Calculated properties

Compound	System	Method	Remark	Reaction energy relative to isolated adsorbed species, without coadsorbate interactions [eV]
reaction Co(iPr-dad)2* → Co(iPr-dad)* + iPr-dad* on Al/Co-terminated CoAl(110)	iPr-dad: 1,4-diisopropyl-1,4-diazabutadiene	rev-vdW-DF2	this method puts whole depositions too far uphill	-2.40